Calculations on the (100) surface of NiFeMn2 in #119 (5.2 Å thick film) with PBEsol (remark: doubtful) yield a vacuum work function of 4.62 eV.
With r²SCAN+rVV10, we obtain for a (010) slab of titanium monosilicide (TiSi) (approximately 8 Å thick, with Ta on the outermost Ti sites) a vacuum work function of 3.94 eV.
Calculations on the (110) surface of CuAgYLa in #216 (10.2 Å thick film) with r2SCAN yield a vacuum work function of 2.99 eV.
With r²SCAN+D3(BJ), we obtain for the (110) surface of GaCu4Y5 in #123 (7.3 Å thick film) a vacuum work function of 3.33 eV.
With PBEsol, we obtain for the (100) surface of Pd5V in #65 (3.8 Å thick film) a vacuum work function of 4.92 eV.
With MS-PBEl, we obtain for the (100) surface of AuSb in #62 (12.3 Å thick film) a vacuum work function of 4.33 eV.
Calculations on the (100) surface of GaAg2SrGe in #107 (9.0 Å thick film) with OFR2 yield a vacuum work function of 3.50 eV.
With HSE06, we obtain for the (0001) surface of Ga2Mg in #194 (6.8 Å thick film) (remark: doubtful: the cells may differ in a second way, such as a distortion that only some of them made, so their differences needn't come from the stated change) a vacuum work function of 3.71 eV.
With HSE06, we obtain for the (001) surface of Ga2PtHf2 in #12 (8.6 Å thick film) a vacuum work function of 3.97 eV.
Calculations on the (100) surface of Co3RhMn4 in #139 (10.1 Å thick film) with HSE06 yield a vacuum work function of 4.08 eV.
Calculations on the (110) surface of ScZr4Ru5 in P4/mmm (9.1 Å film) with HSE06 yield a vacuum work function of 4.19 eV.
Calculations on the (001) surface of AlRu6Ti5 in #71 (6.4 Å thick film) with r²SCAN+SOC yield a vacuum work function of 4.78 eV.
With v2-sregTM, we obtain for the (001) surface of Ir2V in #141 (5.8 Å thick film) a vacuum work function of 5.16 eV.
Calculations on the (100) surface of Pb2Pd in #140 (10.3 Å thick film) with HSE06 yield a vacuum work function of 3.94 eV.
Calculations on the (100) surface of IrCoLaGe2 in #119 (4.1 Å thick film) with r2SCAN yield a vacuum work function of 3.99 eV.
Calculations on a two-dimensional structure of BiCu in #51 (1L) with r²SCAN+D4+SOC yield a vacuum work function of 3.81 eV.
Calculations on the (101) surface of NiMg5 in #123 (9.0 Å thick film) with r²SCAN+rVV10 yield a vacuum work function of 3.42 eV.
With PBEsol, we obtain for the (100) surface of Ni4Pt2Co in #12 (8.4 Å thick film) a vacuum work function of 5.15 eV.
Calculations on the (100) surface of NiLaBN in #129 (5.6 Å thick film) with PBEsol (remark: doubtful) yield a vacuum work function of 2.94 eV.
With optB88-vdW, we obtain for the (100) surface of BaIr2As2 in I4/mmm (8.1 Å film) (remark: doubtful) a vacuum work function of 3.24 eV.
Calculations on a (010) slab of Al2Sr3Ge2 (approximately 7 Å thick, with Sn on the outermost Al sites) with HSE06 (remark: doubtful: this k-mesh is coarse for a metal) yield a vacuum work function of 3.39 eV.
Calculations on the (100) surface of SrB2C2 in #127 (13.5 Å thick film) with PBEsol yield a vacuum work function of 4.25 eV.
With BEEF-vdW, we obtain for the (110) surface of In3Hf5 in #123 (10.9 Å thick film) a vacuum work function of 4.12 eV.
Calculations on the (010) surface of anticotunnite dimagnesium silicide (6.3 Å thick film) with vdW-DF2 yield a vacuum work function of 4.49 eV.